DFT results

| Crystal | Space group | Case | Theory | Remark | Surface energy [J/m2] |
|---|---|---|---|---|---|
| Fr2NaAlCl6 | Fm-3m | (110) surface, 14.6 Å film | HSE06 hybrid DFT | - | 0.20 |
| Ca1 Cl6 Cs1 Sb1 (11$\bar{2}$0) surface | P312 | 10.5 Å film | r2SCAN meta-GGA | - | 0.19 |
| scandium niobium oxide (ScNbO$_4$) | C2/m | (1 1 0) surface plane, 11.1 Å film | MS-B86bl | doubtful: it includes the strain energy of another functional's geometry | 0.52 |
| intermetallic V$_4$Cr$_5$ (1 1 0) surface | I4/mmm | 12.2 Å film | r2SCAN+rVV10 | - | 3.39 |
| intermetallic CuAl$_4$ (11$\bar{2}$0) surface | R$\bar{3}$m | 11.2 Å film | DFT-LDA | doubtful: it includes the strain energy of another functional's geometry | 1.32 |
| tantalum aluminum silicide (TaAlSi) | P3$_2$12 | (0001) surface plane, 11.2 Å film | PET-OMAD-S (machine-learned potential) | - | 2.22 |
| intermetallic Au$_2$SnBi (11$\bar{2}$0) surface | P$\bar{6}$m2 | 4.5 Å film | BLYP | doubtful: it includes the strain energy of another functional's geometry | 0.21 |
| O4 Si1 Zn2 (1 0 0) surface | I$\bar{4}$2m | 7.1 Å film | r2SCAN meta-GGA | - | 1.02 |